First-principles data

According to DFT-r2SCAN, a (001) slab of Hf-Fe-Co compound Hf6Fe5Co (#71) (13.2 Å slab) (remark: doubtful) has a largest spin moment on one atom of 2.361 μB.
At the DFT-r2SCAN level, Rb2VF2Cl4(110) surface (#12) (11.2 Å slab) shows a largest spin moment on one atom of 0.800 μB.
At the DFT-r2SCAN level, a (110) slab of potassium chromium hydride K3CrH6 (#225) (5.9 Å slab) shows a largest spin moment on one atom of 2.319 μB.
According to DFT (LDA), a (11-20) slab of potassium iridium fluoride KIrF6 (#166) (3.8 Å slab) has a largest spin moment on one atom of 1.174 μB.
According to BEEF-vdW, the cadmium vanadium oxide CdVO3 (#62) has a largest spin moment on one atom of 0.967 μB.
At the DFT-PBEsol level, juangodoyite Na2CuC2O6 shows a largest spin moment on one atom of 0.589 μB.
According to DFT-PBEsol, the (010) surface of La2NiPtO6 (P21/c) (11.3 Å film) has a largest spin moment on one atom of 0.874 μB.
According to HSE06+D3(BJ), WMo2VS8 (P3m1) has a largest spin moment on one atom of 1.091 μB.
At the DFT (LDA) level, a neutral vacancy on the bismuth sublattice (V_Bi) in ScBi2S4Br (#12) (48-site supercell) (remark: doubtful: differences from other cells or methods may come from unequal k-meshes, smearings or other settings) shows a largest spin moment on one atom of 0.203 μB.
At the DFT-r2SCAN level, MnCoO4 (Imma) shows a largest spin moment on one atom of 2.649 μB.
According to HSEsol, NbFeS5 (P21/m) (remark: doubtful: the cell's symmetry or starting geometry may have kept it from a lower structure) has a largest spin moment on one atom of 1.456 μB.
According to DFT-r2SCAN, a neutral vacancy on the fluorine sublattice (V_F) (next to 1 La and 1 Mn) in lanthanum manganese fluoride LaMnF5 (#15) (28-site supercell) (remark: not the ground state) has a largest spin moment on one atom of 4.398 μB.
At the DFT-r2SCAN level, the barium palladium nickel oxide BaPdNiO4 (#74) shows a largest spin moment on one atom of 1.639 μB.
According to DFT-HSE06, BaCoS2O8 (#12) has a largest spin moment on one atom of 2.766 μB and a median energy of the optical transitions of 16.01 eV.
At the DFT-HSE06 level, the (001) surface of CsTiTe2 (C2/c) (11.8 Å film) shows a largest spin moment on one atom of 1.035 μB.
At the DFT-r2SCAN level, a (11-20) slab of rubidium lithium ruthenium fluoride RbLiRuF6 (#149) (5.3 Å slab) (remark: doubtful: the run may have ended in a false, metastable or unconverged electronic or spin state) shows a largest spin moment on one atom of 1.243 μB.